Calculated properties

Zr3Al4C6 (space group R-3m), (0001) surface, ending in Al over C; r²SCAN; work function: 4.29 eV
Ag2HgGeTe3S (space group Cm), (110) surface, ending in half a plane of Te over Ag, from the bulk band edges; r2SCAN+rVV10; electron affinity: 5.15 eV
beta-Si3N4 (space group P63/m), N vacancy; PBE0; transition level above valence band (+3/+1): 0.94 eV; transition level above valence band (+1/0): 3.23 eV; transition level above valence band (0/-1): 3.39 eV; transition level above valence band (-1/-2): 5.44 eV; transition level above valence band (-2/-3): 5.81 eV
NbRhGe(100) surface (space group Pnma), Nb-terminated, with Rh beneath; r²SCAN; work function: 3.42 eV
tetragonal LaVO4 (space group I41/amd), interstitial O; HSE06; transition level above valence band (+1/0): 0.95 eV; transition level below conduction band (+1/0): 3.63 eV; transition level above valence band (0/-2): 3.58 eV; transition level below conduction band (0/-2): 1.00 eV
antiperovskite Ti₃AlN, isolated Co impurity; r²SCAN (remark: it replaces Al); heat of solution at saturation: 0.37 eV; change of volume: -3.5 Å³ per solute atom; solute moment: 1.8 μB
HfTeO₅(001) surface (space group C2/c), terminated by half a layer of Te, with O beneath, from the bulk band edges; HSE06; ionization potential: 7.94 eV
Rb₂SeI₂Cl₄ (space group I4/m), Cl vacancy, host decomposition products as atomic reservoirs; r2SCAN+rVV10 with HSE06 band edges; formation energy with Fermi level at valence band top (charge +1): -0.10 eV; formation energy with Fermi level at valence band top (charge 0): 0.73 eV; formation energy with Fermi level at valence band top (charge -1): 2.12 eV
aragonite-type SrCO₃, self-localized electron; r²SCAN; trapping energy: 1.21 eV; level below conduction band: 3.71 eV; distortion energy: 2.50 eV; hopping barrier: 0.94 eV
CuWO4 (space group P-1), (221) surface, ending in 2 O over CuO; r²SCAN; filled surface states above valence top: 0.27 eV; tensile surface stress averaged over directions: 0.9 N/m
Zr₃O(0001) surface (space group P6₃22), terminated by half a layer of O, with 3 Zr beneath; r²SCAN; outer atoms move out from slab middle (O): -0.34 Å
kesterite Ag₂ZnSnTe₄, antisite Ag on the Zn sublattice; r2SCAN+rVV10 with HSE06 band edges; unpaired electrons (charge 0): 1; unpaired electrons (charge -1): 0.00
C13H10CdFNO5 (space group P-1), (011) surface, ending in O over 2 H; r2SCAN+rVV10; filled surface states above valence top: 0.21 eV; tensile surface stress averaged over directions: 0.1 N/m
Ba₃Sc₂O₇(103) surface (space group I4/mmm), ScO-terminated, with O beneath; r²SCAN; work function: 4.66 eV
Hf₂TeS₆ (space group C2/m), Sb atom occupying a Te lattice site, in the growth regime where the defect forms most readily; r2SCAN+rVV10 with HSE06 band edges; formation energy with Fermi level at valence band top (charge -1): 0.61 eV
Sr(NO3)2 (space group Pa-3), (111) surface, ending in 3 O over 3 O and 3 N, from the bulk band edges; r²SCAN; electron affinity: 4.42 eV
La₂Ni₂O₅ (space group C2/c); r2SCAN+U; magnetic moment: 0.00 μB/atom
V2O3(SeO4)2 (space group C2/c), self-trapped electron; r²SCAN; trapping energy: 0.50 eV; level below conduction band: 1.19 eV; distortion energy: 0.69 eV; hopping barrier: 0.19 eV
BaGe(110) surface (space group Cmcm), Ba-terminated, with Ge beneath; r²SCAN; work function: 1.69 eV
2H-WS₂ (space group P6₃/mmc), O atom occupying a S lattice site neighboring a Nb atom occupying a W lattice site; HSE06 (remark: shallow levels aren't counted); only stable charge: -1 e
Ta₂B(101) surface (space group I4/mcm), Ta-terminated, with B beneath; r²SCAN; work function: 3.56 eV
SrGaGe (space group P6₃/mmc), neutral Ga vacancy, μ_Ga at the Ga-rich limit; r²SCAN; formation energy: 0.62 eV
ilmenite-type LiNbO₃(101̄7) surface, O-terminated, with half a layer of Li, O and Nb₂O₂ beneath, from the bulk band edges; r²SCAN; ionization potential: 7.65 eV
β-AgAlO₂(110) surface, Ag-terminated, with Ag and O beneath, from the bulk band edges; r²SCAN; ionization potential: 5.56 eV
AgMg2GaS4 (space group I-42m), Li on Mg's site; r2SCAN with HSE06 band edges (remark: further charges may be stable); unpaired electrons (charge 0): 1; unpaired electrons (charge -1): 0.00
Mg₂In(0001) surface (space group P6̄2m), Mg₃In-terminated, with Mg₃In₂ beneath; r²SCAN; work function: 3.38 eV
Si₂N₂O (space group Cmc2₁), H in an interstitial position neighboring antisite N on the O sublattice; HSE06; transition level above valence band (+1/0): 0.03 eV; transition level below conduction band (+1/0): 6.58 eV; transition level above valence band (0/-2): 5.52 eV; transition level below conduction band (0/-2): 1.08 eV
IrAs0.75P2.25 (space group Im-3), random alloy; r²SCAN; mixing energy: 24.3 meV/atom; interaction parameter: 0.173 eV per shared site; density: 7.77 g/cm³; volume above Vegard's law: 0.1 %
sudovikovite (PtSe₂), (0001)-oriented surface, Se-terminated, with Pt beneath; r2SCAN+rVV10; outer atoms move out from slab middle (Se): 0.04 Å
MgWₓMo₁₋ₓO₄ (x = 0.25) (space group P2/c), disordered solid solution; HSE06; gaps to the conduction edge at other points (near k = (0, 0.34, 0)): 4.14 eV; gaps to the conduction edge at other points (near k = (0.26, 0.36, −0.25)): 4.31 eV; gaps to the conduction edge at other points (near k = (0.5, 0.44, 0)): 4.31 eV; gaps to the conduction edge at other points (near k = (0.4, 0.29, 0.11)): 4.33 eV; gaps to the conduction edge at other points (Γ): 4.42 eV
B2 IrAl(110) surface, IrAl-terminated, with IrAl beneath; r²SCAN; surface energy: 1.97 J/m2
LaOs₂B₂(001) surface (space group Fddd), Os-terminated, with LaB₂ beneath; r²SCAN; work function: 3.58 eV